Task: estimate the r2SCAN meta-GGA result for Tl2Ag2HgZn3As4Se12 (C2) (temperature: 300).
Answer: κ_L along c at 300 K (r2SCAN-BTE) 0.29 W/m-K

Task: estimate the r2SCAN meta-GGA result for tetragonal Ta6Rb8O19 (No. 87) (temperature: 300).
Answer: κ_L along c at 300 K (r2SCAN-BTE) 0.62 W/m-K

Q: What does r2SCAN meta-GGA give for triclinic Al2Si2O7 (No. 2) (temperature: 300)?
A: The κ_L along c at 300 K (r2SCAN-BTE) is 25.65 W/m-K.

Task: estimate the r2SCAN+rVV10 result for tetragonal HgLi2SiTe4 (No. 121) (temperature: 300).
Answer: κ_L along c at 300 K (r2SCAN-BTE) 1.08 W/m-K